Computed values

formula; case; functional; remark; difference in gas-referenced transition-state energy between the covered and clean surfaces (covered − clean) [eV]
the reaction Rh(CH2CHCHCH2)(Cp)* + O* → Rh(CH2CHCCH2)(Cp)* + OH* on Rh(111) precovered with 10.2 O per nm²; 1.57 nm² cell; RPBE//rev-vdW-DF2; "the barrier may be too high, as the path starts above the reactants' lowest state; the clean surface was searched harder than the layer; the clean surface's cell may differ in width; it binds differently on the clean surface"; 1.75
the reaction Mo(CH2CHCH2)Cp(CO)2* → Mo(CH2CHCH2)Cp(CO)* + CO* on Mo(321) precovered with 10.8 O per nm²; 1.67 nm² cell; optB88-vdW//rev-vdW-DF2; "the same calculation in rev-vdW-DF2 missed its lab check on clean surfaces' barriers; the barrier may be far too high, as the path may not begin at the reactant's lowest pose; the saddle has no imaginary mode on a rigid slab; the clean surface was searched harder than the layer; it binds differently on the clean surface"; 5.35
reaction HCHO* → CH2* + O* on Ru(0001) precovered with 1.3 hfac per nm²; 1.59 nm² cell, hfac: hexafluoroacetylacetonate; optB88-vdW//rev-vdW-DF2; "the same calculation in rev-vdW-DF2 missed its lab check on clean surfaces' barriers; the clean surface's cell may differ in width"; 0.05
reaction AlH3(N(CH3)3)* → AlH2(N(CH3)3)* + H* on Ir(111) precovered with 2.5 Me-amd per nm²; 1.61 nm² cell, Me-amd: N,N'-dimethylacetamidinate; optB88-vdW//rev-vdW-DF2; "the same calculation in rev-vdW-DF2 missed its lab check on clean surfaces' barriers; the clean surface's cell may differ in width"; 1.17
reaction Cu(hfac)(cod)* → Cu(cyclo[CH2CH2CHCHCH2CHCHCH])(hfac)* + H* on Al-terminated θ-CuAl2(001) precovered with 13.7 H per nm²; 1.83 nm² cell, cod: 1,5-cyclooctadiene, hfac: hexafluoroacetylacetonate; rev-vdW-DF2; "this method missed its lab check on clean surfaces' barriers; the surface itself rearranges; the layer rearranges into a higher form than its reference, and a lower one may exist; may include a further rebuilding of the surface; it binds differently on the clean surface"; 0.69
reaction Ti(N(CH3)2)2Cl2* → Ti(N(CH3)2)2Cl* + Cl* on Si-terminated C54-TiSi2(111) precovered with 3.7 N(CH3)2 per nm²; surface cell area 1.36 nm²; rev-vdW-DF2; "this method missed its lab check on clean surfaces' barriers; the saddle has no imaginary mode on a rigid slab; the surface itself rearranges; the layer rearranges into a higher form than its reference, and a lower one may exist; it binds differently on the clean surface"; 2.28